With MN15-L, we obtain for Ag2B2TeS2Se [C2] (+2.4% biaxial strain in the (001) plane) a calculated band gap of 1.6 eV.